First-principles data

1. half-Heusler ScNiSb(331) surface, spin polarisation off: r2SCAN (remark: may be polar) surface energy σ 1.69 J/m2